First-principles data

Task: estimate the ωB97X-D3(BJ) result for an intermediate in the gas-phase formation of Rh(CH2CHCH2)2I and Al(CH2CHCH2)I2 from Rh(CH2CHCH2)3 and AlI3 via ligand exchange (singlet spin state, old bonds retained alongside the new).
Answer: entropy change from the isolated reactants at 298 K and 1 bar -188.0 J/(mol K) and Hirshfeld charge of the first reactant fragment 0.26 e

Task: estimate the PBEsol result for tetragonal Ag3Ca5 in I4/mcm (r²SCAN geometry).
Answer: ⟨vF⟩ 4.23 ×10⁵ m/s

Q: What does PBEsol give for polar orthorhombic (Pca21) HfO2 with Sr on 3.12% of the cation sites and compensating vacancies on 1.56% of the O sites ((111) film, 0% biaxial strain, Hf31SrO63 SQS cell, single domain, axis 1 = long axis, axis 3 ∥ P (fluorite reference)) (remark: not checked against measurements)?
A: The e33 is -1.32 C/m2, the e31 is -1.44 C/m2, the e32 is -1.48 C/m2, the e15 is -0.23 C/m2 and the e24 is 0.59 C/m2.

Task: estimate the harmonic transition-state theory on r2SCAN+rVV10//rev-vdW-DF2 result for the reaction Mo(N(CH3)2)4* + O* → Mo(CH3NCH2)(N(CH3)2)3* + OH* on Mo(110) precovered with 4.6 O per nm² (in-plane cell area 1.75 nm²) (remark: the same calculation in rev-vdW-DF2 missed its lab check on clean surfaces' barriers; may be too fast, as any rise to the separated fragments isn't counted).
Answer: log10(kf/s⁻¹) at 200 °C, per site at unit coverages -0.7, log10(kf/s⁻¹) at 300 °C, per site at unit coverages 1.6 and log10(kf/s⁻¹) at 400 °C, per site at unit coverages 3.3

Q: What does r2SCAN give for a Zn atom (bonded to 5 O; 3.66 Å from the defect) at interstitial H (charge -1; as H on metal; nearest metals Zn at 1.6 Å, Zn at 1.7 Å, Ga at 2.3 Å, Zn at 2.8 Å and In at 3.1 Å) in amorphous InGaZnO_x (In/Ga/Zn molar ratio 1/3/6) (remark: such values missed their lab check; a learned potential made the glass; usually not the lowest form at this charge)?
A: The ⁶⁷Zn C_Q is -7.4 MHz and the ηQ is 0.36.

Task: estimate the ωB97M-V/C-PCM//B3LYP-D4 result for the aqueous cleavage of the Ge-O bond of Ge(OH)2F-OSiH3 (a cluster model of SiGe's oxide) by H2O2 (keeping its O-O bond) (1 M etchant, 3 more waters treated explicitly, associative channel) (remark: this method missed its lab check).
Answer: Gibbs free energy of the reactant complex relative to the separated reactants at 25 °C 27.7 kJ mol⁻¹, ΔG at 25 °C from the separated reactants to the first transition state (Ge–O bond formation with hydrogen transfer) 37.0 kJ mol⁻¹, ΔG(INT1, adduct) at 25 °C relative to separated reactants 24.9 kJ mol⁻¹, G_rel of the 2nd TS (H transfer, 25 °C, reference: reactants at infinite separation) 40.6 kJ mol⁻¹, G(INT2, adduct) − G(separated reactants) at 25 °C 33.7 kJ mol⁻¹ and Gibbs energy ΔG of the Ge–O bond-breaking transition state TS3 at 25 °C referenced to infinitely separated reactants 45.2 kJ mol⁻¹

Task: estimate the RPBE result for Rh2 cluster on Rh(111) (unreacted with the surface) (remark: the same calculation in r2SCAN+rVV10 missed its lab check).
Answer: energy of the heaped or upright form less the flat-lying form 2.08 eV

Q: What does HISS give for a missing N atom (v_N) in wurtzite GaN (spin-polarized, total moment 0 μB at charge state +3 and 1 μB at charge state +2) (remark: one charge is never the lowest (negative U); such barriers missed their lab check, and real ones can be far lower)?
A: The Marcus-theory energy barrier to electron capture, initial charge +3 is 1.22 eV, the classical activation energy for hole capture at charge +2, from the CC diagram is 0.00 eV and the Marcus hole-capture barrier, q = +2 is 0.00 eV.

Task: estimate the transition-state theory on HSE06-D3(BJ)//r2SCAN+rVV10 result for the reaction O-H* + Hf(NMe2)4 → O-Hf(NMe2)3* + HNMe2 (Hf(NMe2)4 = tetrakis(dimethylamido)hafnium) at a full inhibitor layer of (3-aminopropyl)triethoxysilane (bound by APTES + H* → SiC7H18NO2* + C2H6O; 1.4 per nm²), less one molecule per cell, on amorphous SiO2 with 4.1 OH per nm² (1.45 nm² cell, gas at 10 Pa) (remark: not checked against measurements; from a constrained structure, not a true saddle; one patch of a glass that a learned potential made; the slab has a lower form; with estimated vibrations).
Answer: log10(net TOF / s⁻¹) at 150 °C, without competing reactions 4.1, log10(net TOF / s⁻¹) at 250 °C, without competing reactions 4.0 and log10(net TOF / s⁻¹) at 350 °C, without competing reactions 3.3

Task: estimate the RPBE on rev-vdW-DF2 geometries result for one Sb atom on free-standing monolayer 1H-TaS2 with one Ta vacancy (remark: the same calculation in r2SCAN+rVV10 missed its lab check).
Answer: binding energy at the global-minimum site with respect to the free atom, positive if bound 3.66 eV, transition-state energy relative to the isolated atom, for passage through the sheet -2.46 eV, energy at the global minimum site vs. adatom on the pristine sheet -2.09 eV and saddle-point energy for permeation through the sheet, relative to an adatom on the pristine sheet -0.90 eV

Task: estimate the HSE06 on r2SCAN geometries result for nitrogen-doped Si3Ge (P-4m2) containing 7.5×10²⁰ cm⁻³ of substitutional N_Ge (6.25% of that sublattice) (ordered alloy, periodic array of neutral dopants, at the undoped r2SCAN lattice, site symmetry m, no spin-orbit coupling) (remark: not checked against measurements; another form is close in energy, and other methods may prefer it).
Answer: doping-induced shift of the lowest level of the split conduction band edge (minority spin) -0.110 eV, spectral weight of the lowest minority-spin CBM-derived level 69 %, doping-induced shift of the second-lowest level of the split conduction band edge (minority spin) 0.206 eV and spectral weight of the second-lowest minority-spin level derived from the conduction-band edge 17 %

Q: What does HSE06 give for Ta replacing Sb (Ta_Sb) in tellurantimony (Sb2Te3) (remark: a further charge may be stable; a charge may not be stable; this method missed its lab check)?
A: The max. stable charge state q is 2 e.